Calculated properties

- Ta2CrCo (space group Fm-3m): MACE-MPA-0 (machine-learned potential) bulk modulus K 249 GPa
- CaLaRhPt (space group Amm2): MACE-MPA-0 (machine-learned potential) average volume per atom 23.7 A^3/atom
- Rb4AuCl3 (space group Cmmm), at the lattice parameters of Rb4AuBr3: r2SCAN meta-GGA static dielectric constant κ 6.7
- TiNbCu (space group P4/nmm): DFT (PBEsol) ρλ along the c-axis 15.91 10⁻¹⁶ Ω m²
- Ba2SrSeO6 (space group Fm-3m): r2SCAN meta-GGA E_f -2.36 eV per atom
- CsYS2 (space group R-3m): r2SCAN meta-GGA static dielectric constant κ 11.6
- Cu3Si4 (space group I4/mmm): r2SCAN meta-GGA average volume per atom 13.5 A^3/atom
- TiO2 (titania) (space group Pna2_1), +2% axial strain in the [010] direction: HSE06 hybrid DFT calculated band-gap energy 4.93 eV; vs experiment: unstrained TiO2 (phase not stated): band gap = 3.2 eV